HgMg5Sc6 in Cmmm, no. 65
functional: r2SCAN+rVV10
G: 34 GPa
Young's modulus E: 85 GPa

CaGa4Pt6 in P-6m2, no. 187
functional: r2SCAN
G: 52 GPa
Young's modulus E: 141 GPa

Fe4Tc in Fmmm, no. 69
functional: r2SCAN
G: 75 GPa
Young's modulus E: 199 GPa

Al3CuSc6 in P21/m, no. 11
functional: r2SCAN
G: 37 GPa
Young's modulus E: 96 GPa

BeFeNb in Imma, no. 74
functional: PBEsol
G: 98 GPa
Young's modulus E: 253 GPa

C6H10O2N2·H2O in P-1, no. 2
functional: r2SCAN+rVV10
G: 6 GPa
Young's modulus E: 17 GPa

NaO2Y in C2/c, no. 15
functional: r2SCAN
G: 64 GPa
Young's modulus E: 160 GPa

Ca3Ge4Pd4 in Immm, no. 71
functional: r2SCAN
G: 44 GPa
Young's modulus E: 114 GPa

Gd2LiO6Ru in P21/c, no. 14
functional: r2SCAN
G: 67 GPa
Young's modulus E: 173 GPa

cubic KNbO3
functional: r2SCAN
G: 125 GPa
Young's modulus E: 310 GPa

CHf3Sn in Cmcm, no. 63
functional: PBEsol
G: 83 GPa
Young's modulus E: 210 GPa

CdGd3O in Pm-3m, no. 221
functional: r2SCAN
G: 48 GPa
Young's modulus E: 119 GPa

Ba6Cl2O12Ru3 in P-3m1, no. 164
functional: r2SCAN
G: 24 GPa
Young's modulus E: 65 GPa

Rh3Pb2Sb in Cmcm
functional: r2SCAN
G: 44 GPa
Young's modulus E: 120 GPa

Mn3As2 in C2/m
functional: r2SCAN
G: 38 GPa
Young's modulus E: 95 GPa

NdCrO3 in Pnma
functional: r2SCAN+U
G: 100 GPa
Young's modulus E: 255 GPa

epsilon-O5PV in Cc, no. 9
functional: r2SCAN
G: 42 GPa
Young's modulus E: 102 GPa

double perovskite IrLa2NiO6
functional: r2SCAN+U
G: 55 GPa
Young's modulus E: 150 GPa

B6Nb3Ta2 in Cmmm, no. 65
functional: r2SCAN
G: 221 GPa
Young's modulus E: 529 GPa

L12 Al3Ho
functional: r2SCAN
G: 73 GPa
Young's modulus E: 170 GPa

Ga12PtTb4 in Im-3m, no. 229
functional: r2SCAN
G: 62 GPa
Young's modulus E: 152 GPa

Li2Rh2C in P4/mmm
functional: r2SCAN+rVV10
G: 62 GPa
Young's modulus E: 159 GPa

wurtzite-stannite Cu2ZnGeS4 in Pmn21
functional: r2SCAN+rVV10
G: 37 GPa
Young's modulus E: 97 GPa

Ru3Sc5 in P63/mcm, no. 193
functional: r2SCAN
G: 39 GPa
Young's modulus E: 104 GPa

Zn2SeS in P3m1
functional: r2SCAN+rVV10
G: 32 GPa
Young's modulus E: 83 GPa

Pd4Si2Sr in P42/mnm, no. 136
functional: r2SCAN
G: 50 GPa
Young's modulus E: 132 GPa

Tb5Se4 in R-3m
functional: r2SCAN
G: 29 GPa
Young's modulus E: 78 GPa

BiCu3Se4 in I-42m, no. 121
functional: r2SCAN+rVV10
G: 17 GPa
Young's modulus E: 46 GPa

F7K3Mg2 in I4/mmm, no. 139
functional: r2SCAN+rVV10
G: 35 GPa
Young's modulus E: 89 GPa

As2GdPa in P4/mmm, no. 123
functional: r2SCAN
G: 56 GPa
Young's modulus E: 141 GPa

AgCuHgS4Sn in I-4, no. 82
functional: r2SCAN
G: 19 GPa
Young's modulus E: 51 GPa

ScGaN2 in Pna21
functional: r2SCAN
G: 60 GPa
Young's modulus E: 160 GPa